Formula; Case; Theory; Remark; Minimum O–Hf bond length [Å]; Longest O–Hf bond [Å]; Substrate–adsorbate bond distance d(O–Mg) [Å]
clean monoclinic HfO₂(1̄11) surface; "surface O atom (bonded to 2 Hf, and to Mg of the adsorbate; level with the adsorbate-free surface's top heavy atom) beside intact adsorbed MgCp2, surface concentration Γ = 0.76 nm⁻²"; r²SCAN+rVV10; partly dissociated, with a bond stretched by over 18%; 2.05; 2.07; 1.92